According to r2SCAN, H on the As site (H_{As}) in cubic ordered AlSb0.125As0.875 in F-43m, no. 216 (ordered alloy, 24g site, CN = 4 (Al), mean bond 2.47 Å) has an unpaired electron count at charge +2 of 0.0, an unpaired electron count at charge 0 of 0.0, an unpaired electron count at charge -1 of 1 and a local magnetic moment on the H atom in charge state -1, within its PAW sphere of 0.00 Bohr magnetons.
According to r2SCAN+rVV10, In on Mg's site in MgZnSe2 in P-4m2 (an ordered alloy) has an unpaired electron count at charge +1 of 0.0 and an unpaired electron count at charge 0 of 1.